| Compound | Space group | System | observed | Functional | Remark | Result |
|---|---|---|---|---|---|---|
| tetragonal Ge<sub>3</sub>NaPt | I4mm | - | - | PET-OMat-S (machine-learned potential) | - | lowest optical phonon at the zone centre (negative if imaginary) 71.89 cm⁻¹ |
| tetragonal KLuMgN<sub>2</sub> | P-4m2 | at a pressure of 3 GPa | - | PBEsol | - | volume 19 Å³/atom |
| monoclinic O<sub>3</sub>WZn | C2/m | - | - | r²SCAN | - | lowest optical phonon at the zone centre (negative if imaginary) 91.30 cm⁻¹ |
| trigonal BaO<sub>9</sub>Pb<sub>3</sub>Sr<sub>2</sub> | P-3m1 | - | - | PBEsol | doubtful | density of states within about 0.4 eV of the Fermi level 0.118 states/eV per atom |
| HfW5CN5 | P3m1 | - | - | MACE-MPA-0 (machine-learned potential) | - | elastic constant C44 172.8 GPa; Poisson's ratio (Hill average) 0.315; longitudinal speed of sound in a polycrystal 6.347 km/s; transverse speed of sound in a polycrystal 3.297 km/s; elastic Debye temperature 503.3 K |
| hexagonal Na<sub>3</sub>Sb | P6<sub>3</sub>/mmc | - | - | LDA | without LO-TO splitting | top optical phonon 207 cm-1 |
| trigonal CIn<sub>2</sub>S | P3m1 | - | - | LDA | doubtful | elastic constant C44 20.18 GPa; Poisson's ratio (Hill average) 0.320; longitudinal speed of sound in a polycrystal 4.689 km/s; transverse speed of sound in a polycrystal 2.413 km/s; elastic Debye temperature 296.2 K |
| 3C-SiC | F-43m | - | smallest direct gap = 6.0 eV (3C, 298 K) | revPBE | - | theoretical smallest direct gap 4.552 eV |